Simulation summary

ωB97M-V//r2SCAN+rVV10 with a CCSD(T) cluster correction gives the etch step (*O)3Si(OH) + H2O(g) → (*O)2Si(OH)2 + *OH (H2O breaking the Si-O back bond) on amorphous SiO2 (4.1 OH/nm²) (one Si at the site coordinated before the step to O at 1.59, 1.61, 1.64 and 1.65 Å, 1.45 nm² simulation cell) (remark: r2SCAN+rVV10 missed its lab check on barriers; a higher saddle may lie on the way; one patch of a glass that a learned potential made; one site of one small amorphous model; the surface is metastable, as it has a lower form) a reaction barrier with respect to the adsorbed reactant of 1.73 eV, a transition-state energy relative to the separated reactants of 1.07 eV and an activation barrier in the reverse direction of 2.13 eV.